DFT results

Ba2AlTaO6 (space group Fm-3m), started as C2/m
functional: r2SCAN+D3(BJ)
cell volume per atom: 12.6 Å3/atom